DFT results

At the PET-MAD-S 1.6 (machine-learned potential) level, intermetallic Mo3Ru3AgAl [Pmm2] shows a bulk modulus K of 206 GPa.
At the SevenNet-l3i5 (machine-learned potential) level, intermetallic Mn2Fe5Co [P3m1] shows a bulk modulus K of 220 GPa.
At the PET-OMat-S (machine-learned potential) level, intermetallic Mn4PtPdNi2 [Cmmm] (at 10 GPa) shows a bulk modulus K of 174 GPa.
According to HSE12s, intermetallic LiCu3 [Pm-3m] has a bulk modulus K of 75 GPa.